DFT results

[r²SCAN on HSE06 geometries] wurtzite GaN, complex of Al replacing Ga and Li replacing Ga, charge 0, spin 1, about C1 symmetry, nucleus: N with 3 Ga at 1.89 to 1.91 Å and 1 Li at 1.92 Å, 3.4 Å from the atom with the most spin: ¹⁴N nuclear quadrupole coupling constant = -1.58 MHz, site spin magnetisation (Voronoi-cell integration) = 0.096 electrons
[r²SCAN on HSE06 geometries] h-BN (space group P63/mmc), N on B's site next to interstitial H, at the measured lattice, charge 0, spin 1/2, about Cs symmetry, nucleus: N with 1 N at 1.40 Å and 2 B at 1.44 to 1.48 Å, 1.4 Å from the atom with the most spin, mean of 2 alike: ¹⁴N nuclear quadrupole coupling constant = 3.76 MHz, site spin magnetisation (Voronoi-cell integration) = 0.061 electrons
[r²SCAN on HSE06 geometries] wurtzite AlN (space group P63mc), S on N's site next to Zn on Al's site, charge +1, spin 1/2, about Cs symmetry, nucleus: N with 4 Al at 1.89 to 1.90 Å, 2.91 Å from the atom with the most spin, mean of 2 alike: ¹⁴N nuclear quadrupole coupling constant = 0.31 MHz, site spin magnetisation (Voronoi-cell integration) = 0.054 electrons